Simulation summary

| crystal | symmetry | method | result |
|---|---|---|---|
| PtCs4S | P4/mmm | r2SCAN meta-GGA | electron mass (in the ab plane) 0.41 m_e; electron mass (along c) 0.47 m_e |
| Cr3Mn3O8 | C2/m | r²SCAN+U | elastic constant (C11) 273 GPa; elastic constant (C12) 139 GPa; elastic constant (C13) 132 GPa; elastic constant (C22) 269 GPa; elastic constant (C23) 126 GPa; elastic constant (C33) 288 GPa |
| Ag3Zn2F7 | I4/mmm | HSE06 hybrid DFT | theoretical band gap 3.22 eV |
| Rh3Sc2Si5 | C2/c | r2SCAN meta-GGA | electrons per atom (filled shells, Sc 3d) 1.9; band centre from the Fermi level (filled shells, Sc 3d) -2.40 eV; electrons per atom (filled shells, Rh 4d) 8.4; band centre from the Fermi level (filled shells, Rh 4d) -3.90 eV; electrons per atom (filled shells, Si 3p) 2.8; band centre from the Fermi level (filled shells, Si 3p) -4.41 eV |
| Al3AuSc4 | P4/mmm | r2SCAN meta-GGA | electrons per atom (filled shells, Sc 3d) 1.9; band centre from the Fermi level (filled shells, Sc 3d) -2.09 eV; electrons per atom (filled shells, Au 5d) 9.6; band centre from the Fermi level (filled shells, Au 5d) -5.37 eV; electrons per atom (filled shells, Al 3p) 2.4; band centre from the Fermi level (filled shells, Al 3p) -2.77 eV |
| Sn2InSc3 | C2/c | r2SCAN meta-GGA | colour CIELAB (L*) 79; colour CIELAB (a*) -1; colour CIELAB (b*) 0.00; colour CIELAB (C*) 1 |
| ZnHf4Mg | P4/mmm | r2SCAN meta-GGA | volume 21.0 Å³/atom |
| NpZnKS3 | Cmcm | r²SCAN+rVV10 | sizes of spin moments (with spin-orbit coupling, Np) 3.50 μB; net spin moment (with spin-orbit coupling) 3.87 μB per formula unit |
| V4ZrHf | F222 | r2SCAN meta-GGA | field gradient Vzz (Hf) 15.1 ×10²¹ V/m²; field gradient's asymmetry (Hf) 0.41; quadrupole coupling size (Hf) 1230 MHz; highest NQR line (Hf) 259 MHz; field gradient Vzz (Zr) 9.38 ×10²¹ V/m²; field gradient's asymmetry (Zr) 0.23 |
| CsBe2(BO3)F2 (CBBF) | R32 | r2SCAN meta-GGA | gap slope with pressure 155 meV/GPa; theoretical gap slope with log volume -6.54 eV; theoretical least direct gap slope with log volume -6.75 eV; hydrostatic bulk modulus 42.3 GPa |
| Al2Ru3Ti | P4/mmm | r2SCAN meta-GGA | mean interband ε2 from 800 to 2500 nm 12 |
| Y3Cu4Ge2Si2 | Immm | r2SCAN meta-GGA | mean Bader basin volume (Y) 14.9 Å³; mean Bader basin volume (Cu) 14.6 Å³; mean Bader basin volume (Ge) 23.4 Å³; mean Bader basin volume (Si) 19.0 Å³ |
| CuScS2 | R3m | r2SCAN meta-GGA | mean Bader basin volume (Cu) 13.8 Å³; mean Bader basin volume (Sc) 10.0 Å³; mean Bader basin volume (S) 25.1 Å³ |
| Au4AgLa2Si3 | P-4m2 | r2SCAN meta-GGA | electrons per atom (filled shells, La 5d) 2.2; band centre from the Fermi level (filled shells, La 5d) -2.80 eV; electrons per atom (filled shells, La 4f) 0.2; band centre from the Fermi level (filled shells, La 4f) -2.13 eV; electrons per atom (filled shells, Ag 4d) 9.8; band centre from the Fermi level (filled shells, Ag 4d) -5.03 eV |
| MnRu3Ir12 | P4/mmm | r2SCAN meta-GGA | theoretical band gap 0.00 eV |
| MoIr2Si | P4/mmm | r2SCAN meta-GGA | absorption of a small sphere in water (400 to 700 nm) 7.7 μm²/μm³; absorption of a small sphere in water (700 to 1350 nm) 4.0 μm²/μm³ |